DFT results

At the r2SCAN + spin-orbit coupling level, electrons in LaGaOS2 [Pbcm] shows a Seebeck coefficient (1e+18 cm⁻³ doping, 900 K) of -638 μV/K, a Seebeck coefficient (1e+19 cm⁻³ doping, 900 K) of -440 μV/K, a Seebeck coefficient (1e+20 cm⁻³ doping, 900 K) of -248 μV/K and a Seebeck coefficient (1e+21 cm⁻³ doping, 900 K) of -91 μV/K.
At the HSE06 + spin-orbit coupling level, electron carriers in GaS2 [P-1] shows a Seebeck coefficient (1e+18 cm⁻³ doping, 900 K) of -656 μV/K, a Seebeck coefficient (1e+19 cm⁻³ doping, 900 K) of -459 μV/K, a Seebeck coefficient (1e+20 cm⁻³ doping, 900 K) of -269 μV/K and a Seebeck coefficient (1e+21 cm⁻³ doping, 900 K) of -100 μV/K.
According to r2SCAN + spin-orbit coupling, electrons in LaBiO4 [I41/a] has a Seebeck coefficient (1e+18 cm⁻³ doping, 900 K) of -556 μV/K, a Seebeck coefficient (1e+19 cm⁻³ doping, 900 K) of -359 μV/K, a Seebeck coefficient (1e+20 cm⁻³ doping, 900 K) of -177 μV/K and a Seebeck coefficient (1e+21 cm⁻³ doping, 900 K) of -63 μV/K.
At the r2SCAN + spin-orbit coupling level, electron carriers in Ba2Sc2(B2O5)(BO3)2 [C2/c] shows a Seebeck coefficient (1e+18 cm⁻³ doping, 900 K) of -711 μV/K, a Seebeck coefficient (1e+19 cm⁻³ doping, 900 K) of -513 μV/K, a Seebeck coefficient (1e+20 cm⁻³ doping, 900 K) of -313 μV/K and a Seebeck coefficient (1e+21 cm⁻³ doping, 900 K) of -105 μV/K.
According to r2SCAN + spin-orbit coupling, holes in InMoO4F [C2/m] (remark: The holes are so heavy that they may hop rather than move in bands, which the calculation assumes) has a Seebeck coefficient (1e+18 cm⁻³ doping, 900 K) of 847 μV/K, a Seebeck coefficient (1e+19 cm⁻³ doping, 900 K) of 649 μV/K, a Seebeck coefficient (1e+20 cm⁻³ doping, 900 K) of 450 μV/K and a Seebeck coefficient (1e+21 cm⁻³ doping, 900 K) of 252 μV/K.
According to HSE06 + spin-orbit coupling, electron carriers in cubic double perovskite Rb2KBiF6 (remark: The electrons are so heavy that they may hop rather than move in bands, which the calculation assumes) has a Seebeck coefficient (1e+18 cm⁻³ doping, 900 K) of -795 μV/K, a Seebeck coefficient (1e+19 cm⁻³ doping, 900 K) of -596 μV/K, a Seebeck coefficient (1e+20 cm⁻³ doping, 900 K) of -397 μV/K and a Seebeck coefficient (1e+21 cm⁻³ doping, 900 K) of -191 μV/K.
At the r2SCAN + spin-orbit coupling level, electron carriers in Ba5Sb3F [I4/mcm] (remark: The undoped crystal's own electrons and holes change the coefficient by 10 μV/K or more up to 10¹⁸ per cm³ at 900 K, and the second set's often at heavier doping and lower temperature too. Those values hang on the gap, and on giving electrons and holes the same relaxation time. r2SCAN usually makes a gap too narrow. HSE06 gives these bands a gap of 0.95 eV) shows a Seebeck coefficient (1e+18 cm⁻³ doping, 900 K) of -353 μV/K, a Seebeck coefficient (1e+19 cm⁻³ doping, 900 K) of -449 μV/K, a Seebeck coefficient (1e+20 cm⁻³ doping, 900 K) of -266 μV/K and a Seebeck coefficient (1e+21 cm⁻³ doping, 900 K) of -92 μV/K.
At the HSE06 + spin-orbit coupling level, electron carriers in KLi3PbO4 [P-1] shows a Seebeck coefficient (1e+18 cm⁻³ doping, 900 K) of -556 μV/K, a Seebeck coefficient (1e+19 cm⁻³ doping, 900 K) of -360 μV/K and a Seebeck coefficient (1e+20 cm⁻³ doping, 900 K) of -175 μV/K.
At the HSE06 + spin-orbit coupling level, holes in the valence band of La3RhO6 [R-3] (remark: The holes are so heavy that they may hop rather than move in bands, which the calculation assumes) shows a Seebeck coefficient (1e+18 cm⁻³ doping, 900 K) of 810 μV/K, a Seebeck coefficient (1e+19 cm⁻³ doping, 900 K) of 612 μV/K, a Seebeck coefficient (1e+20 cm⁻³ doping, 900 K) of 414 μV/K and a Seebeck coefficient (1e+21 cm⁻³ doping, 900 K) of 217 μV/K.
At the r2SCAN + spin-orbit coupling level, electrons in SiP2O7 [P21/c] shows a Seebeck coefficient (1e+18 cm⁻³ doping, 900 K) of -549 μV/K, a Seebeck coefficient (1e+19 cm⁻³ doping, 900 K) of -352 μV/K and a Seebeck coefficient (1e+20 cm⁻³ doping, 900 K) of -168 μV/K.
According to r2SCAN + spin-orbit coupling, holes in Tl2SnAs2S6 [P-3] (remark: The undoped crystal's own electrons and holes change the coefficient by 10 μV/K or more up to 10¹⁸ per cm³ at 900 K, and the second set's often at heavier doping and lower temperature too. Those values hang on the gap, and on giving electrons and holes the same relaxation time. r2SCAN usually makes a gap too narrow. HSE06 gives these bands a gap of 1.64 eV) has a Seebeck coefficient (1e+18 cm⁻³ doping, 900 K) of 762 μV/K, a Seebeck coefficient (1e+19 cm⁻³ doping, 900 K) of 598 μV/K, a Seebeck coefficient (1e+20 cm⁻³ doping, 900 K) of 400 μV/K and a Seebeck coefficient (1e+21 cm⁻³ doping, 900 K) of 204 μV/K.
At the HSE06 + spin-orbit coupling level, holes in K3MoO3(PO4) [C2/m] (remark: The holes are so heavy that they may hop rather than move in bands, which the calculation assumes) shows a Seebeck coefficient (1e+18 cm⁻³ doping, 900 K) of 790 μV/K, a Seebeck coefficient (1e+19 cm⁻³ doping, 900 K) of 592 μV/K, a Seebeck coefficient (1e+20 cm⁻³ doping, 900 K) of 393 μV/K and a Seebeck coefficient (1e+21 cm⁻³ doping, 900 K) of 194 μV/K.
At the r2SCAN + spin-orbit coupling level, electrons in Bi3(TeO6)(BO3) [P63] shows a Seebeck coefficient (1e+18 cm⁻³ doping, 900 K) of -644 μV/K, a Seebeck coefficient (1e+19 cm⁻³ doping, 900 K) of -446 μV/K, a Seebeck coefficient (1e+20 cm⁻³ doping, 900 K) of -251 μV/K and a Seebeck coefficient (1e+21 cm⁻³ doping, 900 K) of -75 μV/K.
At the HSE06 + spin-orbit coupling level, electron carriers in YZrF7 [P2_1] shows a Seebeck coefficient (1e+18 cm⁻³ doping, 900 K) of -797 μV/K, a Seebeck coefficient (1e+19 cm⁻³ doping, 900 K) of -598 μV/K, a Seebeck coefficient (1e+20 cm⁻³ doping, 900 K) of -400 μV/K and a Seebeck coefficient (1e+21 cm⁻³ doping, 900 K) of -203 μV/K.
At the HSE06 + spin-orbit coupling level, electron carriers in ordered AgTe0.5S1.5 [Cc] shows a Seebeck coefficient (1e+18 cm⁻³ doping, 900 K) of -702 μV/K, a Seebeck coefficient (1e+19 cm⁻³ doping, 900 K) of -504 μV/K, a Seebeck coefficient (1e+20 cm⁻³ doping, 900 K) of -307 μV/K and a Seebeck coefficient (1e+21 cm⁻³ doping, 900 K) of -123 μV/K.
According to r2SCAN + spin-orbit coupling, holes in the valence band of SrCuSb [P6_3/mmc] (remark: The undoped crystal's own electrons and holes change the coefficient by 10 μV/K or more up to 10¹⁹ per cm³ at 300 K, up to 10¹⁹ at 600 K and up to 10²⁰ at 900 K, and the second set's often at heavier doping and lower temperature too. Those values hang on the overlap, and on giving electrons and holes the same relaxation time. r2SCAN can close a real gap. HSE06 gives these bands a gap of 0.23 eV) has a Seebeck coefficient (1e+18 cm⁻³ doping, 900 K) of 17 μV/K, a Seebeck coefficient (1e+19 cm⁻³ doping, 900 K) of 25 μV/K and a Seebeck coefficient (1e+20 cm⁻³ doping, 900 K) of 77 μV/K.